First-principles data

We ran r²SCAN with the gap of HSE06, with independent particles on Hf<sub>4</sub>Ti<sub>2</sub>RhIr<sub>5</sub>Bi<sub>2</sub>Sb<sub>4</sub> in P-4m2, no. 115 and found that its extinction coefficient κ of the film at a wavelength of 365 nm is 2.29 and its film refractive index at 365 nm is 4.18.
We ran r²SCAN with the gap of HSE06, with independent particles on DyBiSbAsSe6 in P21/m and found that its extinction coefficient κ of the film at a wavelength of 365 nm is 2.57 and its film refractive index at 365 nm is 3.94.
We ran r²SCAN, with independent particles on SrRu<sub>2</sub>Rh<sub>2</sub>B<sub>4</sub> in P-4, no. 81 and found that its extinction coefficient κ of the film at a wavelength of 365 nm is 2.57 and its film refractive index at 365 nm is 2.75.
When Nd<sub>3</sub>CuO in Cmcm, no. 63 is calculated with r²SCAN, with independent particles, the extinction coefficient κ of the film at a wavelength of 365 nm is 1.93 and the film refractive index at 365 nm is 1.98.
We ran r²SCAN with the gap of HSE06, with independent particles on La<sub>4</sub>Al<sub>4</sub>Ge<sub>6</sub>Si<sub>12</sub>O<sub>13</sub> in Immm, no. 71 and found that its extinction coefficient κ of the film at a wavelength of 365 nm is 1.03 and its film refractive index at 365 nm is 4.16.
We ran r²SCAN with the gap of HSE06, with independent particles on nickel dioxide in P2/m, no. 10 and found that its extinction coefficient κ of the film at a wavelength of 365 nm is 2.12 and its film refractive index at 365 nm is 3.94.
We ran r²SCAN, with independent particles on TiW3Si8 in P4/mmm and found that its extinction coefficient κ of the film at a wavelength of 365 nm is 2.15 and its film refractive index at 365 nm is 4.15.
We ran r²SCAN+rVV10, with independent particles on Li2CdZnBi2 in P-4m2 and found that its extinction coefficient κ of the film at a wavelength of 365 nm is 2.74 and its film refractive index at 365 nm is 3.85.
When ordered Hf<sub>0.5</sub>Zr<sub>0.5</sub>IrSb in P-4m2, no. 115 is calculated with r²SCAN with the gap of HSE06, with independent particles, the extinction coefficient κ of the film at a wavelength of 365 nm is 2.21 and the film refractive index at 365 nm is 5.18.
When Hf<sub>2</sub>TaPt<sub>6</sub> in Cmcm, no. 63 is calculated with r²SCAN, with independent particles, the extinction coefficient κ of the film at a wavelength of 365 nm is 2.61 and the film refractive index at 365 nm is 4.17.
We ran r²SCAN, with independent particles on TiWP<sub>2</sub> in P-6m2, no. 187 and found that its extinction coefficient κ of the film at a wavelength of 365 nm is 2.43 and its film refractive index at 365 nm is 2.73.
We ran r²SCAN, with independent particles on InGaAl2Bi3As in Pmm2 and found that its extinction coefficient κ of the film at a wavelength of 365 nm is 2.52 and its film refractive index at 365 nm is 3.92.
We ran r²SCAN with the gap of HSE06, with independent particles on Mg<sub>3</sub>BiN in P6<sub>3</sub>/mmc, no. 194 and found that its extinction coefficient κ of the film at a wavelength of 365 nm is 2.40 and its film refractive index at 365 nm is 3.89.
We ran r²SCAN, with independent particles on TiRe<sub>4</sub>N<sub>3</sub> in P6<sub>3</sub>/mmc, no. 194 and found that its extinction coefficient κ of the film at a wavelength of 365 nm is 2.55 and its film refractive index at 365 nm is 3.56.
When TiFeIrAl in F-43m, no. 216 is calculated with r²SCAN with the gap of HSE06, with independent particles, the extinction coefficient κ of the film at a wavelength of 365 nm is 2.60 and the film refractive index at 365 nm is 4.93.
When Co<sub>4</sub>RuBe<sub>20</sub>Al<sub>4</sub>Si in R3m, no. 160 is calculated with r²SCAN with the gap of HSE06, with independent particles, the extinction coefficient κ of the film at a wavelength of 365 nm is 2.49 and the film refractive index at 365 nm is 3.94.
We ran r²SCAN+U with the gap of HSE06, with independent particles on Rh<sub>11</sub>VO<sub>18</sub> in P3, no. 143 and found that its extinction coefficient κ of the film at a wavelength of 365 nm is 1.65 and its film refractive index at 365 nm is 4.13.
We ran r²SCAN, with independent particles on Dy<sub>12</sub>Pb<sub>4</sub>B<sub>3</sub>C in Im-3m, no. 229 and found that its extinction coefficient κ of the film at a wavelength of 365 nm is 2.92 and its film refractive index at 365 nm is 3.29.
When Ta<sub>2</sub>W<sub>3</sub>Ge<sub>2</sub>Si<sub>8</sub> in P4/nmm, no. 129 is calculated with r²SCAN+rVV10, with independent particles, the extinction coefficient κ of the film at a wavelength of 365 nm is 2.57 and the film refractive index at 365 nm is 4.00.
When ordered YInTe<sub>1.5</sub>Se<sub>0.5</sub> in R3m, no. 160 is calculated with r²SCAN with the gap of HSE06, with independent particles, the extinction coefficient κ of the film at a wavelength of 365 nm is 1.90 and the film refractive index at 365 nm is 4.18.
We ran r²SCAN, with independent particles on Y<sub>5</sub>Ge<sub>3</sub> in P6<sub>3</sub>/mcm, no. 193 and found that its extinction coefficient κ of the film at a wavelength of 365 nm is 2.25 and its film refractive index at 365 nm is 2.31.
We ran r²SCAN+rVV10 with the gap of HSE06, with independent particles on Li<sub>3</sub>AgPb<sub>2</sub>Te<sub>4</sub> in P-3m1, no. 164 and found that its extinction coefficient κ of the film at a wavelength of 365 nm is 2.37 and its film refractive index at 365 nm is 4.01.
When SrMg<sub>2</sub>Sb<sub>2</sub> in P-3m1, no. 164 is calculated with r²SCAN with the gap of HSE06, with independent particles, the extinction coefficient κ of the film at a wavelength of 365 nm is 2.13 and the film refractive index at 365 nm is 3.99.
When MnCuSi<sub>2</sub>P<sub>4</sub> in I-4, no. 82 is calculated with r²SCAN, with independent particles, the extinction coefficient κ of the film at a wavelength of 365 nm is 1.55 and the film refractive index at 365 nm is 3.50.